Computed values

[r2SCAN+rVV10] bilayer of H-MoSeTe (Se-Mo-Te from the bottom) on H-MoSeTe (Te-Mo-Se from the bottom) with its upper layer shifted 7/12 of the cell's long diagonal from AbA AcA stacking, sites lettered from the bottom, anions in capitals, AbA BaB is at 1/3 (remark: not checked against measurements): energy relative to AbA BaB stacking = 17.02 meV per unit cell, interlayer spacing between the facing atomic planes = 3.261 Å